Calculated properties

Zr3Se4Te2 (P-3m1, #164) by BEEF-vdW -> near-Fermi-level density of states (DOS, window half-width ≈ 0.2 eV) 0.224 states/eV per atom
SrMgAg2Ga2 intermetallic (P-3m1, #164) by HSE06 -> near-Fermi-level density of states (DOS, window half-width ≈ 0.2 eV) 0.351 states/eV per atom
AlPN2 (P-4m2), on the lattice of AlBN2 by PBEsol -> near-Fermi-level density of states (DOS, window half-width ≈ 0.2 eV) 0.336 states/eV per atom
SrPdAlSi2 (I-4m2) by PBEsol -> near-Fermi-level density of states (DOS, window half-width ≈ 0.2 eV) 0.234 states/eV per atom, G_VRH 57.44 GPa, VRH-averaged elastic modulus E 143.7 GPa, elastic modulus C11 162.2 GPa, elastic modulus C12 50.10 GPa, elastic modulus C13 64.19 GPa
Ta5Fe intermetallic (P4/mmm, #123), -2.4% (100) biaxial strain by r2SCAN+rVV10 -> near-Fermi-level density of states (DOS, window half-width ≈ 0.2 eV) 0.885 states/eV per atom, near-EF spin polarization 6.13 %, maximum site-projected spin moment 1.640 μB, strain energy 15.88 meV/atom, ⟨σ∥⟩ (tension positive) -6.221 GPa
Hf2Ru6B (hafnium ruthenium boride) (Fm-3m, #225) by r2SCAN -> near-Fermi-level density of states (DOS, window half-width ≈ 0.2 eV) 1.101 states/eV per atom
LaNi4Sn intermetallic (Cmmm, #65) by PBEsol -> near-Fermi-level density of states (DOS, window half-width ≈ 0.2 eV) 0.753 states/eV per atom, G_VRH 55.81 GPa, VRH-averaged elastic modulus E 147.5 GPa, polycrystalline Poisson's ratio ν (Hill average) 0.322, isotropic aggregate VP 4.915 km/s, shear sound speed (polycrystalline) 2.520 km/s
NaO3 (P21), +1% uniaxial strain along [001] by PBEsol -> near-Fermi-level density of states (DOS, window half-width ≈ 0.2 eV) 1.157 states/eV per atom
NbW3VC5 (P3m1) by LDA -> near-Fermi-level density of states (DOS, window half-width ≈ 0.2 eV) 0.506 states/eV per atom
vanadium diantimonide (VSb2) (I4/mcm, #140) by WC -> near-Fermi-level density of states (DOS, window half-width ≈ 0.2 eV) 0.872 states/eV per atom
SnSeTe (P-3m1, #164), constrained to the PtSeTe lattice by PBEsol -> near-Fermi-level density of states (DOS, window half-width ≈ 0.2 eV) 0.465 states/eV per atom
TiIrGeSi (Cmmm, #65) by PBEsol -> near-Fermi-level density of states (DOS, window half-width ≈ 0.2 eV) 0.695 states/eV per atom
HfPt2Ga intermetallic (P63/mmc, #194), -0.75% (11-20) biaxial strain by r2SCAN -> near-Fermi-level density of states (DOS, window half-width ≈ 0.2 eV) 0.387 states/eV per atom, strain energy 1.885 meV/atom, ⟨σ∥⟩ (tension positive) -2.411 GPa
MoW3 intermetallic (P4/mmm, #123) by r2SCAN+rVV10 -> near-Fermi-level density of states (DOS, window half-width ≈ 0.2 eV) 0.440 states/eV per atom, ⟨vF⟩ 5.943 10⁵ m/s
Y2Pt3PdSi2 (yttrium platinum palladium silicide) (P3m1, #156), constrained to the Y2Pt3PdGa2 lattice by PBEsol -> near-Fermi-level density of states (DOS, window half-width ≈ 0.2 eV) 0.450 states/eV per atom
MoNi6Al intermetallic (P4/mmm, #123) by HISS -> near-Fermi-level density of states (DOS, window half-width ≈ 0.2 eV) 0.481 states/eV per atom
Ni3Sn intermetallic (P63/mmc, #194), -1.6% (10-10) biaxial strain by WC -> near-Fermi-level density of states (DOS, window half-width ≈ 0.2 eV) 0.589 states/eV per atom
Mg6In2O (P4/mmm) by HSE06 (remark: doubtful: the average over energy may be far from the value at the Fermi level itself, and can even change the other way) -> near-Fermi-level density of states (DOS, window half-width ≈ 0.2 eV) 0.262 states/eV per atom
PdMn8 intermetallic (I4/mmm, #139), constrained to the PdNi8 lattice by vdW-DF2 -> near-Fermi-level density of states (DOS, window half-width ≈ 0.2 eV) 1.460 states/eV per atom
Hf2ZrWN4 (hafnium zirconium tungsten nitride) (P3m1, #156) by r2SCAN+SOC -> near-Fermi-level density of states (DOS, window half-width ≈ 0.2 eV) 0.320 states/eV per atom
C49 zirconium disilicide by r2SCAN+SOC -> near-Fermi-level density of states (DOS, window half-width ≈ 0.2 eV) 0.223 states/eV per atom
orthorhombic ruthenium diboride, +1% (100) biaxial strain by r2SCAN -> near-Fermi-level density of states (DOS, window half-width ≈ 0.2 eV) 0.185 states/eV per atom, strain energy 3.698 meV/atom, ⟨σ∥⟩ (tension positive) 6.613 GPa
Ge2Sn4SiC (Amm2, #38), [100] axis strained by +1.6%, remaining dimensions unchanged by r2SCAN -> near-Fermi-level density of states (DOS, window half-width ≈ 0.2 eV) 0.168 states/eV per atom, strain energy 2.085 meV/atom, tension-positive uniaxial stress 1.692 GPa
PdNi2Al intermetallic (P4/mmm, #123), uniaxially strained by -1% along [001] by HISS -> near-Fermi-level density of states (DOS, window half-width ≈ 0.2 eV) 0.283 states/eV per atom, near-EF spin polarization -3.56 %, maximum site-projected spin moment 1.006 μB, strain energy 67.33 meV/atom, tension-positive uniaxial stress 7.097 GPa
Ti4AuGaC2 (titanium gold gallium carbide) (P-6m2, #187) by HISS (remark: doubtful: the average over energy may be far from the value at the Fermi level itself, and can even change the other way) -> near-Fermi-level density of states (DOS, window half-width ≈ 0.2 eV) 0.453 states/eV per atom
YSc2Pd3 intermetallic (P4/mmm, #123) by r2SCAN+rVV10 -> near-Fermi-level density of states (DOS, window half-width ≈ 0.2 eV) 0.586 states/eV per atom
PtCd5 intermetallic (P-62m, #189) by LDA+SOC -> near-Fermi-level density of states (DOS, window half-width ≈ 0.2 eV) 0.297 states/eV per atom
Hg2GaAl intermetallic (C2/m, #12), constrained to the Zn2GaAl lattice by r2SCAN -> near-Fermi-level density of states (DOS, window half-width ≈ 0.2 eV) 0.284 states/eV per atom, ⟨vF⟩ 13.35 10⁵ m/s
SrPt2SiAl (I-4m2, #119) by r2SCAN -> near-Fermi-level density of states (DOS, window half-width ≈ 0.2 eV) 0.439 states/eV per atom, ħω_p (directional average) 5.647 eV, bare in-plane plasma frequency ωp,ab 6.504 eV, intraband plasma frequency ωp (E ∥ c) 3.325 eV, ⟨ρλ⟩ (orientational average) 11.63 10⁻¹⁶ Ω m², in-plane ρλ product 8.814 10⁻¹⁶ Ω m²
FeNi5 intermetallic (Cmmm, #65) by HSE06 -> near-Fermi-level density of states (DOS, window half-width ≈ 0.2 eV) 0.251 states/eV per atom, near-EF spin polarization -27.27 %, maximum site-projected spin moment 3.511 μB
Sc2HfAu intermetallic (P4/mmm, #123), constrained to the Sc2HfCu lattice by OFR2 -> near-Fermi-level density of states (DOS, window half-width ≈ 0.2 eV) 0.988 states/eV per atom, ⟨vF⟩ 2.923 10⁵ m/s
CuInSb (copper indium antimonide) (Fmmm, #69) by r2SCAN -> near-Fermi-level density of states (DOS, window half-width ≈ 0.2 eV) 0.367 states/eV per atom, ħω_p (directional average) 7.054 eV, ⟨ρλ⟩ (orientational average) 10.75 10⁻¹⁶ Ω m²